Task: estimate the HSE06 result for a Re-for-Si substitution (ReSi) in beta-Si3N4 (charge +2, spin 1/2, about Cs symmetry, nucleus: Si with 4 N at 1.71 to 1.77 Å, 3.05 Å from the atom with the most spin) (remark: the isotropic part lacks core polarization).
Answer: Si-29 contact hyperfine constant -35.2 MHz and silicon-29 dipolar hyperfine coupling constant (A∥ − A_iso)/2 -2.81 MHz

Q: What does r2SCAN on HSE06 geometries give for Fe on Si's site in 3C-SiC in F-43m (3C polytype, charge +2, spin 1, about Td symmetry, nucleus: Si with 4 C at 1.88 to 1.89 Å, 5.34 Å from the atom with the most spin, mean of 12 alike) (remark: may be spin-contaminated; the isotropic part lacks core polarization)?
A: The Si-29 contact hyperfine constant is -0.94 MHz and the silicon-29 dipolar hyperfine coupling constant (A∥ − A_iso)/2 is -0.11 MHz.

Q: What does DD-PBE0 on HSE06 geometries give for a Ga–S defect pair (GaSi–SO) in quartz (SiO2) in P3221, no. 154 (charge 0, spin 1/2, about C1 symmetry, nucleus: Si with 3 O at 1.59 to 1.60 Å and 1 S at 2.12 Å, 2.12 Å from the atom with the most spin) (remark: the isotropic part lacks core polarization)?
A: The Si-29 contact hyperfine constant is 26.0 MHz and the silicon-29 dipolar hyperfine coupling constant (A∥ − A_iso)/2 is 0.59 MHz.

Task: estimate the PBEsol on HSE06 geometries result for a Zn–Li defect pair (Zn(Si)–Li(i)) in c-Si (charge 0, spin 1/2, about C1 symmetry, nucleus: Si with 4 Si at 2.36 to 2.37 Å, 7.69 Å from the atom with the most spin) (remark: probably depends on the cell's size; the isotropic part lacks core polarization).
Answer: Si-29 contact hyperfine constant -5.70 MHz and silicon-29 dipolar hyperfine coupling constant (A∥ − A_iso)/2 -2.70 MHz